Simulation summary

## otherwise bare AlN(10-10), reaction Al(CH3)3(g) + NH2* → NH(Al(CH3)2)* + CH4(g) (exchange with a surface group; the two bonds swap partners) at a surface Al atom, a neighbouring N bears H, 1.23 nm² cell
r2SCAN+rVV10 results
Al–N distance for the bond formed in the reaction, in the product: 1.97 Å